rVV10 run on C16H10ZnN4O2 (P-1) finished: bulk elastic modulus = 19 GPa
r²SCAN run on Sc4PdCu2Ga (R-3m, #166), biaxially strained by +0.5% in the (11-20) plane finished: unit cell dimension c = 22.92 Å, ρ = 5.623 g/cm3, mean distance to the closest neighbouring atom = 2.822 Å, minimum first-shell coordination distance d_min of Cu = 2.809 Å, longest Cu–X distance (X = first-shell neighbor) = 3.334 Å, perpendicular strain ε⊥ along the (11-20) normal = -0.412 %
SevenNet-0 (machine-learned potential) run on SrIr3In2 (P6/mmm, #191) finished: single-crystal elastic constant C44 = 26.67 GPa, isotropic Poisson ratio (VRH) = 0.377, isotropic aggregate VP = 3.675 km/s, S-wave velocity of the polycrystalline material = 1.631 km/s, Debye temperature (elastic) = 199.2 K
WC run on ordered Zr0.5Ti0.5Co (Fm-3m, #225), biaxially strained by -0.8% in the (111) plane finished: mean density of states in a window of roughly ±0.2 eV centred on EF = 1.105 states/eV per atom, average band velocity magnitude at EF = 2.787 10⁵ m/s, spin polarisation near the Fermi level = 12.91 %, maximum atom-resolved spin moment = 0.852 Bohr magnetons
SG4 run on VMo3 (Fm-3m), at 7.5 GPa finished: mean density of states in a window of roughly ±0.2 eV centred on EF = 0.518 states/eV per atom, average band velocity magnitude at EF = 6.589 10⁵ m/s
GGA-PBEsol run on rocksalt tin telluride finished: energy difference ΔE with respect to the I4/mmm phase = -72.47 meV per atom
DFT-LDA run on Pb3S2Te (P-3m1, #164), P3m1-type order, 17% pairs of dissimilar atoms (remark: doubtful: it includes the strain energy of another functional's geometry) finished: relative energy taking the P-3m1 atomic ordering with 33% unlike-species pairs as zero = 1.233 meV per atom
GW (G₀W₀@r2SCAN) run on GeBiSbS4, 2D sheet finished: theoretical smallest valence-to-conduction band gap at the same k-point = 1.117 eV
r²SCAN run on Sc4ZrN5 (I4/m) finished: a-axis lattice constant = 7.137 Å, unit cell dimension c = 4.510 Å, ρ = 4.930 g/cm3, mean distance to the closest neighbouring atom = 2.246 Å, minimum first-shell coordination distance d_min of N = 2.245 Å, longest N–X distance (X = first-shell neighbor) = 2.268 Å
GGA-PBEsol run on Fr2NiH4 (I4/mmm, #139), at 3 GPa finished: strong optical absorption onset E_onset at 10 μm⁻¹ = 2.638 eV, reflectivity R(λ = 589 nm) = 15.46 %, index of refraction n for 589 nm light = 2.251, Im(ñ) at 589 nm = 0.286, index of refraction n for 193 nm light = 2.008, Im(ñ) at 193 nm = 0.922
PET-OMat-S (machine-learned potential) run on MnFe4Pt4Ni (P4mm, #99) finished: VRH shear modulus G = 81.67 GPa, Hill Young's modulus EH = 213.6 GPa, single-crystal elastic constant C11 = 311.6 GPa, single-crystal elastic constant C12 = 74.90 GPa, single-crystal elastic constant C13 = 154.9 GPa, single-crystal elastic constant C33 = 277.1 GPa
DD-r2SCANH run on aluminum tantalate (Cmc21, #36) finished: theoretical electronic band gap = 5.68 eV
r²SCAN run on CaLaInSn (Amm2) finished: S-wave velocity of the polycrystalline material = 2.246 km/s, Debye temperature (elastic) = 234.6 K
PET-OMat-S (machine-learned potential) run on CuGeSiP3 (Cm, #8) finished: volume = 18.9 A^3/atom
HSE12s run on AgZn5Ga4 (R-3m, #166) finished: mean density of states in a window of roughly ±0.2 eV centred on EF = 0.235 states/eV per atom
GGA-PBEsol run on TaPt6Ge (P4/mmm, #123) finished: bulk elastic modulus = 250 GPa
r²SCAN run on In5AsSb4 (I-4) finished: single-crystal elastic constant C44 = 30.05 GPa, isotropic Poisson ratio (VRH) = 0.282, Vickers hardness HV from an empirical formula = 3.469 GPa, isotropic aggregate VP = 3.685 km/s, S-wave velocity of the polycrystalline material = 2.029 km/s, Debye temperature (elastic) = 208.2 K
r²SCAN run on Ca2CoCuO4 (Immm, #71), Immm-type order, 50% pairs of dissimilar atoms finished: ρ = 4.559 g/cm3, mean distance to the closest neighbouring atom = 2.002 Å, a-axis lattice constant = 6.317 Å, cell length b = 6.623 Å, unit cell dimension c = 9.283 Å
SevenNet-l3i5 (machine-learned potential) run on KIn3P2Te2 (P-4m2) finished: E_f = -0.45 eV/atom
HSE run on V2Re7 (P-3m1, #164), biaxially strained by -1.6% in the (0001) plane finished: mean density of states in a window of roughly ±0.2 eV centred on EF = 0.594 states/eV per atom, elastic strain energy = 14.08 meV per atom, ⟨σ∥⟩ (tension positive) = -10.09 GPa
r²SCAN run on Pd9Ni2Au (P4/mmm), at 12 GPa finished: mean density of states in a window of roughly ±0.4 eV centred on EF = 1.153 states/eV per atom, spin polarisation near the Fermi level = -46.15 %, maximum atom-resolved spin moment = 0.997 Bohr magnetons
OFR2 run on Al3Ni4 (I4/mmm, #139) finished: theoretical electronic band gap = 0.00 eV
MACE-MPA-0 (machine-learned potential) run on Nb2Cr3Mo4 (P-3m1, #164) (remark: without LO-TO splitting) finished: ω_max(Γ) = 258 cm-1
SCAN+rVV10 run on Mg2GeSiP4 (I-4, #82) (remark: doubtful) finished: electron effective mass m* = 0.38 m_0